DFT results

* BaPt4Al4, (101) film, about 8 Å thick (on the ordered crystal's own axes), with Zn for the outermost Al: DFT-LDA work function 4.57 eV